Calculated properties

rhombohedral LaAlO3(11-20)/pyrochlore Ca2Nb2O7(110) interface
functional: r2SCAN+rVV10
work of interfacial separation: 0.850 J/m^2
minimum atom–atom distance between film and substrate: 1.89 Å
interfacial dipole energy: 1.04 eV

tetragonal CaHCl(001)/cubic Si(100) interface, lattice match 2
functional: r2SCAN+rVV10
work of interfacial separation: 0.339 J/m^2
minimum atom–atom distance between film and substrate: 2.42 Å
interfacial dipole energy: -0.471 eV